DFT results

HSE06 hybrid DFT run on MgBe5S2Te4 [P3m1, no. 156], -1.5% strain applied along the [0001] axis finished: calculated band gap = 1.5 eV
r2SCAN meta-GGA run on NiAs-type titanium monosulfide finished: formation energy = -1.6 eV per atom; vs lab value: formation enthalpy = -65 kcal/mol (298 K)
GFN1-xTB (tight binding) run on B4P2AsSb [R3m] finished: electron effective mass = 0.40 electron masses
Stillinger-Weber (force field) run on mercury zinc telluride HgZn2Te3 [P3m1, no. 156] finished: volume = 30 Å³ per atom
r2SCAN meta-GGA run on LiAgPbSnS2Se2 [P1, no. 1] finished: hole mass (harmonic mean over directions) = 0.773 m_e, highest zone-centre vibration of the computed cell = 352.4 cm⁻¹, energy of mixing from Li2PbSnS2Se2 and Ag2PbSnS2Se2 in the C2 structure = 5.949 meV/atom
r2SCAN meta-GGA run on gadolinium scandium oxide GdScO2 [R-3m, no. 166], external pressure of 4 GPa (remark: without LO-TO splitting) finished: highest zone-center phonon = 654 cm⁻¹
WC run on KNa2Au3SbP [R3m, no. 160] (remark: doubtful: the gap is so narrow that the bands may be crossed or inverted) finished: calculated band gap = 0.1 eV
DFT-LDA run on AgCd2AlTe4 [I-42m], at 1.5 GPa finished: volume = 30 Å³ per atom